Computed values

Calculations on a free-standing (011)-oriented film of polar orthorhombic HfO₂ (Pmn21, 5 cation layers thick) ((hkl) on the 3.4 × 5.1 × 3.8 Å cell, HF coverage of 1 per 43 Å² in-plane cell on each side, faces designated by the polarization before relaxation) with one-shot HSE06 on r²SCAN+rVV10 orbitals and geometries (remark: not checked against measurements; the film left that phase as it relaxed, and what it became depends on the search) yield a surface excess energy per unit area relative to the parent crystal and gaseous HF at 0 K, averaged over both sides of -0.015 J m-2 and a relative energy (references: bulk monoclinic P21/c and free HF, 0 K) of 132.1 meV per cation.

Calculations on a slab model of the tetragonal ZrO₂ (001) surface (P42/nmc, free-standing, 6 cation layers) (indexing cell 3.6 Å × 3.6 Å × 5.2 Å, NH₃ uptake of 1 per 26 Å² per side) with r²SCAN+rVV10 (remark: not checked against measurements; the film left that phase as it relaxed, and what it became depends on the search) yield a surface excess energy per unit area relative to the parent crystal and gaseous NH₃ at 0 K, averaged over both sides of 0.784 J m-2 and a relative energy (references: bulk monoclinic P21/c and free NH₃, 0 K) of 271.8 meV per cation.

With r²SCAN on r²SCAN+rVV10 geometries, we obtain for an unsupported w-ZnO(0001) film (P6_3mc, 6 cation layers) ((2×2) surface cell of 36 Å², F⁻ added to the positive face and H⁺ to the negative face, 4 of each) (remark: not checked against measurements; the relaxation didn't fully converge; unsure, as the film's gap is nearly or fully closed in r2SCAN+rVV10; without spin, though a triplet is lower in r2SCAN+rVV10; includes the effect of the field from its faces' net charge) a surface excess energy per unit area relative to the parent crystal and gaseous HF at 0 K, averaged over both sides of 0.919 J m-2 and a ΔE vs. bulk WZ (P63mc) + free HF at 0 K of 172.8 meV per cation.

With HSE06 on r²SCAN+rVV10 geometries, we obtain for a substrate-free Hf₀.₅Zr₀.₅O₂ film with a thickness of 8 cation layers, cut parallel to the (101) plane of the polar Pca21 crystal (P along c, Hf and Zr ordered on alternate planes, 3 NH substituted for as many O per 37 Å² on each face) (remark: not checked against measurements; includes the effect of the field from its faces' net charge; it may have no barrier to the lower form; only metastable) a slab excess energy over the bulk crystal and isolated NH₃ and H₂O at 0 K, divided by the combined area of both faces of 2.924 J m-2.